Computed values

1. K2Fe(CO3)2 (space group C2/m): PBEsol+U+V fraction of d character at the top of the valence band in PBEsol+U+V 0.0 %, mean linear-response U 7.92 eV, mean extended Hubbard parameter V for metal–ligand pairs (linear response) 1.37 eV
2. BaCoOS (space group Cmcm): PBEsol+U+V fraction of d character at the top of the valence band in PBEsol+U+V 9 %, mean linear-response U 7.45 eV, mean extended Hubbard parameter V for metal–ligand pairs (linear response) 1.12 eV
3. CoHfF6 (space group P-1): PBEsol+U+V fraction of d character at the top of the valence band in PBEsol+U+V 49 %, mean linear-response U 7.71 eV, mean extended Hubbard parameter V for metal–ligand pairs (linear response) 1.17 eV
4. CaFeF5 (space group C2/c): PBEsol+U+V fraction of d character at the top of the valence band in PBEsol+U+V 26 %, mean linear-response U 5.18 eV, mean extended Hubbard parameter V for metal–ligand pairs (linear response) 1.57 eV
5. Al3CrO6 (space group R3): PBEsol+U+V fraction of d character at the top of the valence band in PBEsol+U+V 10 %, mean linear-response U 6.33 eV, mean extended Hubbard parameter V for metal–ligand pairs (linear response) 0.93 eV